First-principles data

Compound	System	Theory	Remark	Result
rutile GeO2 (P42/mnm) with W/(W+Ge) = 2.08% (7.5×10²⁰ cm⁻³)	periodic array of neutral dopants, at the undoped r2SCAN lattice, site symmetry mmm, no spin-orbit coupling	TASK on r2SCAN geometries	not checked against measurements; another form is close in energy, and other methods may prefer it	calculated mean energy of the lowest majority-spin W d level in the gap (above the valence band edge) 1.93 eV; calculated bottom of the lowest majority-spin W d level in the gap (above the valence band edge) 1.93 eV; calculated top of the lowest majority-spin W d level in the gap (above the valence band edge) 1.94 eV; filling of the lowest majority-spin W d level in the gap 100 %; share on W of the lowest majority-spin W d level in the gap 78 %
(101)-oriented alpha-cristobalite SiO2 with 4.9 Q3 Si-OH surface sites per nm²	band of the Hf-N stretch of N bonded to two C and Hf (mixed with the rock of CH3 bonded to N; symmetric N-C stretch of CH3 bonded to N; the higher in wavenumber of 2 such; one mode per cell) at the reacting site before the step O-Hf(C5H5)(NMe2)2* → O-HfH(C5H5)(NMe2)* + MeN=CH2 (earlier: HfCp(NMe2)3 binds at O-H and loses NMe2 as HNMe2), 1.6 nm² cell	rev-vdW-DF2	not checked against measurements	infrared intensity (per cell, field normal to the surface) 0.2 km/mol
Sc in place of one Mo atom 1.7 Å below the Si-terminated hexagonal MoSi2(10-11) surface	-	RPBE on rescaled rev-vdW-DF2 geometries	the same calculation in rev-vdW-DF2 missed its lab check on pure metals	substitution energy (Sc taken from solid Sc, Mo returned to solid Mo) -0.24 eV; segregation energy (from the like site 4.6 Å deep, negative if this site is favored) -0.89 eV
amorphous multicomponent oxide with In, Ga and Zn cations in a mole ratio of 1:2:1	In atom (bonded to 6 O at 2.07 to 2.50 Å), defect-free, quenched sample 6	r²SCAN	such values missed their lab check, which had only other elements; a learned potential made the glass	quadrupole coupling C_Q of ¹¹⁵In 382 MHz; field-gradient asymmetry η 0.64
a-InGaZnO4 (6.9 OH/nm²)	band of the Mo-O stretch of O bonded to Ga and Mo (mixed with the Ga-O stretch of O bonded to Ga and Mo; one mode per cell) at the reacting site after the step O-H* + MoO2Cl2 → O-MoO2Cl* + HCl, 1.2 nm² cell	PBEsol	not checked against measurements; one small patch, and a learned potential made the glass; the product may have lower forms	infrared intensity (per cell, field normal to the surface) 3.2 km/mol
reaction NH* + O* → OH* + N* on Si-terminated CoSi2(111) precovered with 5.4 SiCl per nm²	1.12 nm² cell	RPBE//rev-vdW-DF2	the surface itself rearranges; the products may have a lower form, or attract; only an estimate, as no saddle converged; the top lies below the separated reactants or products	reverse activation barrier from the separately adsorbed products -0.21 eV
α-quartz GeO2	point defect N_O, net spin 1 μB at charge 0 and 0 μB at charge -1	r²SCAN	from an extrapolated curve; such barriers missed their lab check, and real ones can be far lower	classical capture barrier from the configuration-coordinate curves (hole capture at charge -1) 0.69 eV
interstitial hydrogen near the interfaces of a ZrO2/SiO2 bilayer dielectric on Si(001)	0.3 Å into the amorphous SiO2 from interface 4, the lower (001) face of Si against SiO2, bonded to 1 O at charge +1, bonded to 1 Si at charge -1	HSE06	one site in one model; one charge is only metastable; its depth differs with its charge; this method missed its lab check	transition level above valence band of Si (+1/0) 1.33 eV; transition level below conduction band of Si (+1/0) -0.21 eV; transition level above valence band of amorphous ZrO2 (+1/0) 4.63 eV; transition level below conduction band of amorphous ZrO2 (+1/0) 0.43 eV; transition level above valence band of amorphous SiO2 (+1/0) 5.10 eV; transition level below conduction band of amorphous SiO2 (+1/0) 2.37 eV